Computed values

crystal; system; theory; result
entrance-channel complex of the gas-phase Mo(OH)Cl4 + H2O → Mo(OH)2Cl3 + HCl protolysis; 2S+1 = 2; ωB97X-D3(BJ); "interatomic distance R(Mo-Cl) for the bond cleaved during the reaction 2.30 Å; molybdenum-chlorine bond order from Mayer analysis for the bond that the reaction breaks 1.04; interatomic distance R(H-O) for the bond cleaved during the reaction 0.97 Å; hydrogen-oxygen bond order from Mayer analysis for the bond that the reaction breaks 0.94; r(Mo–O) for the bond made in the reaction 2.27 Å; Mayer bond index of the Mo-O bond that the reaction creates 0.42"
the transition state of the gas-phase ligand exchange MoO(CH3)Cl3 + Al(CH3)3 → MoO(CH3)2Cl2 + Al(CH3)2Cl; singlet path; ωB97X-D3(BJ); "Mo···Cl separation in the bond undergoing cleavage 2.94 Å; Mayer bond index of the breaking Mo···Cl bond 0.33; Al···C separation in the bond undergoing cleavage 2.30 Å; Mayer bond index of the breaking Al···C bond 0.28; length of the developing molybdenum–carbon bond 2.28 Å; Mayer bond order (MBO) of the Mo–C bond being formed 0.86"